Simulation summary

Formula  Space group  System  Functional  Remark  Result  lab value
Ag2Co3Cu3  P3m1  -  HSE12s  doubtful: the cell isn't fully relaxed  mean atomic volume 14.2 A^3/atom  -
Cd4MgSSe4  R3m  -  vdW-DF2  -  mh* (harmonic average over directions) 0.167 m_e  -
AlGaP2  Pmm2  -  r²SCAN  without LO-TO splitting  highest phonon wavenumber at q = 0 (without LO–TO splitting) 456 1/cm  -
PtRh  P-6m2  -  GGA-PBEsol  -  resistivity–mean free path product in the basal plane 4.244 10⁻¹⁶ Ω m²; bulk resistivity × MFP, c direction 3.449 10⁻¹⁶ Ω m²  -
Al3GaP2Sb2  R3m  +2.4% shear strain between [11-20] and [1-100]  GAM  -  lowest zone-centre optic mode frequency (negative when imaginary) 49.44 1/cm  -
TiNb2Mn3  P4/mmm  +1% uniaxial strain along [100], other dimensions held  SevenNet-l3i5 (machine-learned potential)  without LO-TO splitting  highest phonon wavenumber at q = 0 (without LO–TO splitting) 288 1/cm  -
CInTi2Y  P4/mmm  -  RPA@r2SCAN  -  heat of formation -0.49 eV atom⁻¹  -
AsGa2InP2  I-4m2  at 6 GPa  DD-RSH-CAM  -  calculated bandgap 1.92 eV  -
Ba2Y2LiAg3  I4mm  -1.5% uniaxial strain along [001]  HISS  -  electronic DOS in a window of about ±0.2 eV centered on the Fermi energy 0.745 states/eV per atom; strain energy per atom 1.011 meV atom⁻¹; uniaxial tensile stress (negative in compression) -0.818 GPa  -
γ-CuI  -  at 1 GPa  PET-OMAD-S (machine-learned potential)  -  isotropic shear modulus μ (Hill approximation) 14.74 GPa; Hill-averaged Young's modulus 40.52 GPa; elastic stiffness coefficient c11 64.49 GPa; elastic stiffness coefficient c12 48.38 GPa; elastic stiffness coefficient c44 22.07 GPa; Poisson's ratio νH in the Hill approximation 0.374  CuI (sphalerite, F-43m) at ambient pressure: C11 45.1 GPa, C12 30.7 GPa, C44 18.2 GPa
LaAuSi2  R-3m  -  PET-OMAD-S (machine-learned potential)  doubtful: it relaxed to a cell whose proportions differ from the given one's by over 8%  mean atomic volume 20.2 A^3/atom  -
SrTe  P63/mmc  -2.4% uniaxial strain along [11-20]  GGA-PBEsol  -  strain energy per atom 2.906 meV atom⁻¹; uniaxial tensile stress (negative in compression) -1.056 GPa  -
NbSbP2O10  P4mm  -0.8% biaxial strain in the (001) plane  GGA-PBEsol  without LO-TO splitting  highest phonon wavenumber at q = 0 (without LO–TO splitting) 1170 1/cm  -
CaMgPH  R-3m  +2% biaxial strain in the (11-20) plane, other dimensions held  GGA-PBEsol  -  lowest zone-centre optic mode frequency (negative when imaginary) 115.5 1/cm  -
Mg2Cd3S5  R-3m  -  GGA-PBEsol  without LO-TO splitting  highest phonon wavenumber at q = 0 (without LO–TO splitting) 356 1/cm  -
CaCu2Ga3  P6/mmm  -  GGA-PBEsol  -  heat of formation -0.34 eV atom⁻¹  -